Simulation summary

- RbNaO6 (I222, #23): DFT (PBE) mean nearest-neighbour (NN) distance of rubidium for a coordination number of 8 3.047 angstrom